With r²SCAN, we obtain for HgZnSeTe in Pmn21 (-0.5% uniaxial strain parallel to [100]) a distance from mercury to the furthest atom in its first coordination sphere of 2.811 Å and an average transverse strain of 0.158 %. With r²SCAN, we obtain for Cu2HgGeSeTe3 in Cm (biaxial ε∥ = +2.4%, (001) plane) a distance from mercury to the furthest atom in its first coordination sphere of 2.878 Å and a lattice strain Δd/d0 of the (001) planes of -3.102 %. With r²SCAN, we obtain for Pb2ZnHgTe4 in P2/m (under 4.5 GPa pressure) a distance from mercury to the furthest atom in its first coordination sphere of 2.992 Å and a (V − V0)/V0 of -7.603 %. With HSE, we obtain for MgHgTe2 in Pmn21 (+0.75% uniaxial strain along [010]) a distance from mercury to the furthest atom in its first coordination sphere of 2.855 Å and an average transverse strain of -0.242 %. With r2SCAN+D3(BJ), we obtain for C2H6Hg in P21/c a distance from mercury to the furthest atom in its first coordination sphere of 2.104 Å. Calculations on Hf3CdHg2Ga6 in C2/m (under 12 GPa pressure) with r²SCAN yield a distance from mercury to the furthest atom in its first coordination sphere of 2.927 Å and a (V − V0)/V0 of -8.534 %. Calculations on NaHgSe in C2/m (+1% uniaxial strain parallel to [001]) with GGA-PBEsol yield a distance from mercury to the furthest atom in its first coordination sphere of 2.612 Å and an average transverse strain of -0.257 %. With GGA-PBEsol, we obtain for Hg2TeS in P1 a distance from mercury to the furthest atom in its first coordination sphere of 3.108 Å. Calculations on ordered Mg0.25Hg0.75Se in Pc (+1% uniaxial strain parallel to [001]) with r²SCAN yield a distance from mercury to the furthest atom in its first coordination sphere of 2.694 Å and an average transverse strain of -0.365 %. With HSE, we obtain for Cd2Hg2ZnSe3S2 in Cm (+1% biaxial strain in the (100) plane) a distance from mercury to the furthest atom in its first coordination sphere of 2.682 Å and a lattice strain Δd/d0 of the (100) planes of -1.004 %. Calculations on Cu4Hg2SiGeS4Se4 in P1 (-0.8% biaxial strain in the (010) plane) with HSE yield a distance from mercury to the furthest atom in its first coordination sphere of 2.658 Å and a lattice strain Δd/d0 of the (010) planes of 0.558 %. With r2SCAN+D3(BJ), we obtain for Hg2SO4 in P2/c (biaxial ε∥ = -1.2%, (001) plane) a distance from mercury to the furthest atom in its first coordination sphere of 2.200 Å and a lattice strain Δd/d0 of the (001) planes of 1.549 %. Calculations on Zn3CdHgSeTe4 in Pm (-3% uniaxial strain along [010]) with r²SCAN yield a distance from mercury to the furthest atom in its first coordination sphere of 2.805 Å and an average transverse strain of 0.925 %. Calculations on Cd4HgTe2Se3 in Cm (biaxial ε∥ = +1.5%, (100) plane) with r²SCAN yield a distance from mercury to the furthest atom in its first coordination sphere of 2.728 Å and a lattice strain Δd/d0 of the (100) planes of -1.382 %. With r²SCAN, we obtain for CdHgSeTe in Pmm2 (biaxial ε∥ = +3%, (010) plane) a distance from mercury to the furthest atom in its first coordination sphere of 2.842 Å and a lattice strain Δd/d0 of the (010) planes of -2.611 %.